Calculated properties

Zn<sub>2</sub>Cd<sub>3</sub>Se<sub>2</sub>Te<sub>3</sub> (Imm2, orthorhombic), +2% biaxial strain in the (010) plane, other dimensions held by DFT (r2SCAN) → min. optical phonon freq. at Γ (imag. as negative) 31.50 1/cm
ZnSr<sub>2</sub>O<sub>2</sub>Cl<sub>2</sub> (C2/m, monoclinic) by DFT-PBEsol → min. optical phonon freq. at Γ (imag. as negative) 79.65 1/cm, ⟨ε<sub>∞</sub>⟩ 3.522, directionally averaged long-wavelength refractive index 1.877